HSE06 predicts that a substitutional Cr impurity in Si (charge -1, spin 3/2, about C3v symmetry, nucleus: Si with 4 Si at 2.36 Å, 3.84 Å from the atom with the most spin, mean of 6 alike) (remark: the isotropic part lacks core polarization) has a principal ²⁹Si hyperfine value (smallest in size) of -4.09 MHz, a principal ²⁹Si hyperfine value (middle in size) of -4.19 MHz and a principal ²⁹Si hyperfine value (largest in size) of -4.79 MHz.

HSE06 predicts that an O dopant on a C site neighboring a Si vacancy in 4H-SiC (4H polytype, charge -1, spin 1/2, on the hexagonal site of C and the quasi-cubic site of Si, about C1 symmetry, nucleus: Si with 4 C at 1.83 to 1.90 Å, 1.83 Å from the atom with the most spin) (remark: the isotropic part lacks core polarization) has a principal ²⁹Si hyperfine value (smallest in size) of 29.9 MHz, a principal ²⁹Si hyperfine value (middle in size) of 30.9 MHz and a principal ²⁹Si hyperfine value (largest in size) of 33.2 MHz.

HSE06 gives C on Si's site next to a vacancy of O in α-quartz SiO2 in P3221 (charge -1, spin 1/2, about C1 symmetry, nucleus: Si with 3 O at 1.61 to 1.65 Å and 1 C at 1.87 Å, 1.87 Å from the atom with the most spin) (remark: the isotropic part lacks core polarization) a principal ²⁹Si hyperfine value (smallest in size) of 55.8 MHz, a principal ²⁹Si hyperfine value (middle in size) of 69.9 MHz and a principal ²⁹Si hyperfine value (largest in size) of 75.2 MHz.

HSE06 gives a P dopant on a N site in beta-Si$_3$N$_4$ (charge +1, spin 1/2, on the N site with 3 Si at a mean 1.73 Å, about C3h symmetry, nucleus: Si with 4 N at 1.73 to 1.76 Å, 3.38 Å from the atom with the most spin, mean of 6 alike) (remark: this charge is never the stable one; the isotropic part lacks core polarization) a principal ²⁹Si hyperfine value (smallest in size) of 1.82 MHz, a principal ²⁹Si hyperfine value (middle in size) of 3.23 MHz and a principal ²⁹Si hyperfine value (largest in size) of 3.46 MHz.

HSE06 gives a Si dopant on an Al site neighboring an Al vacancy in corundum (Al$_2$O$_3$) (charge +1, spin 3/2, about C3 symmetry, nucleus: Si with 6 O at 1.77 to 1.87 Å, part of the defect, 3.8 Å from the atom with the most spin) (remark: the ground state is unsure; the isotropic part lacks core polarization) a principal ²⁹Si hyperfine value (smallest in size) of 0.30 MHz, a principal ²⁹Si hyperfine value (middle in size) of 0.78 MHz and a principal ²⁹Si hyperfine value (largest in size) of 0.78 MHz.

HSE06 gives a Si antisite on the Hf site in hafnon (HfSiO$_4$) (charge -1, spin 1/2, about C1 symmetry, nucleus: Si with 3 O at 1.74 to 1.78 Å, part of the defect and with the most spin) (remark: the isotropic part lacks core polarization) a principal ²⁹Si hyperfine value (smallest in size) of -2577 MHz, a principal ²⁹Si hyperfine value (middle in size) of -2580 MHz and a principal ²⁹Si hyperfine value (largest in size) of -2725 MHz.

HSE06 predicts that interstitial H neighboring interstitial H in Si$_2$N$_2$O in No. 36 (charge +1, spin 1/2, about C1 symmetry, nucleus: Si with 1 O at 1.61 Å and 3 N at 1.70 to 1.82 Å, 3.35 Å from the atom with the most spin) (remark: this charge is never the stable one; the isotropic part lacks core polarization) has a principal ²⁹Si hyperfine value (smallest in size) of 1.33 MHz, a principal ²⁹Si hyperfine value (middle in size) of 2.35 MHz and a principal ²⁹Si hyperfine value (largest in size) of 2.49 MHz.